Computed values

NiSnSb2S6 (P2_1) by r2SCAN+rVV10 => E_form -0.41 eV per atom
AlWO4 (Cmmm), non-spin-polarized by r2SCAN meta-GGA => E_form -2.66 eV per atom
CoAu2Te5 (P2/m) by r2SCAN+rVV10 => E_form -0.04 eV per atom
Sb2Po2S (R-3m) by r2SCAN+rVV10 => E_form -0.12 eV per atom
HfMn2H2 (I-4) by r2SCAN meta-GGA => magnetization M 0.00 Bohr magnetons per atom
BiCoO3 (Cc) by r2SCAN+U => shear modulus 46 GPa, elastic modulus 120 GPa
Cu4I3Br (Pm) by HSE06 hybrid DFT => theoretical Eg 2.77 eV
Hg3O2(BF4)I2 (P2_1/c) by r2SCAN+rVV10 => density 6.92 g/cm3, energy relative to the most stable decomposition products 78 meV/atom, cohesive energy (E_coh) 3.13 eV per atom
U2IrZn3 (P6_3/mmc) by r2SCAN meta-GGA => density 13.43 g/cm3, energy relative to the most stable decomposition products -15 meV/atom, cohesive energy (E_coh) 4.11 eV per atom, N(EF) 0.75 per eV per atom
CuV2S4 (F-43m) by r2SCAN meta-GGA => maximum magnetic moment on an individual atom 1.44 μB, saturation magnetization 0.29 T, magnetic energy difference ΔE = E_other − EFM (lowest-energy other order) 17 meV per magnetic atom
Sm2MoMn2FeGe4 (P-4m2) by r2SCAN meta-GGA => volume 18.4 A^3/atom
andalusite (Al2SiO5) by HSE06 hybrid DFT => theoretical min. direct gap 6.85 eV; vs measured: band gap 9.2 eV (andalusite, 300 K, normal-incidence specular reflectance)